DFT results

## PdAuBi₄ in P2₁/c, (001) surface plane, film thickness 10.2 Å
r2SCAN+SOC results
electronic density of states near the Fermi level (within about 0.2 eV): 0.410 states/eV per atom

## Si₂Te in Cmcm, two-dimensional crystal, 1-layer-thick film
r2SCAN+rVV10 results
electronic density of states near the Fermi level (within about 0.2 eV): 0.069 states/eV per atom

## Y₃Pt₂AuZn₃ in P6̄2m, (101̄0) surface plane, film thickness 18.9 Å
DFT-HSE06 results
electronic density of states near the Fermi level (within about 0.2 eV): 0.561 states/eV per atom

## CrWN₂ in R3m
DFT-HSE06 results
remark: not the ground state
electronic density of states near the Fermi level (within about 0.2 eV): 0.319 states/eV per atom
spin polarization P close to the Fermi level: -3.87 %
highest spin moment of any atom: 2.904 Bohr magnetons